Simulation summary

Crystal, Space group, Case, Functional, Remark, Result
calcite-type ScBO3(10-14) surface, -, O termination above ScBO, r2SCAN, -, outer atoms move out from slab middle (O) -0.06 Å
Sr8Rh5(100) surface, "Pm-3m, No. 221", 2 Rh termination above 4 Sr, r2SCAN, -, work function 3.97 eV
GdBe13, Fm-3c, "(100) surface, ending in half a plane of Gd over 2 Be", r2SCAN, -, tensile surface stress averaged over directions 1.5 N/m
InAlAs2, "R3m, No. 160", Al_{i}, HSE06, further charges may be stable, transition level above valence band (+3/+2) 0.79 eV; transition level below conduction band (+3/+2) 0.59 eV; transition level above valence band (+2/+1) 1.09 eV; transition level below conduction band (+2/+1) 0.30 eV; transition level above valence band (+1/0) 1.38 eV; transition level below conduction band (+1/0) 0.00 eV
MgCd3O4, "P-43m, No. 215", Li_{Cd}, r2SCAN with HSE06 band edges, -, transition level above valence band (0/-1) 0.61 eV; transition level below conduction band (0/-1) 1.22 eV
W2MoSe6, "P-6m2, No. 187", Nb_{W}, r2SCAN+rVV10 with HSE06 band edges, -, transition level above valence band (0/-1) 0.11 eV; transition level below conduction band (0/-1) 1.42 eV
ZnWO4, P2/c, "(010) surface, ending in 2 O over Zn", r2SCAN, -, surface energy 0.47 J/m2
Mg6Bi2PN, Fm-3m, "(111) surface, ending in half a plane of P over Bi", r2SCAN, -, surface energy 1.01 J/m2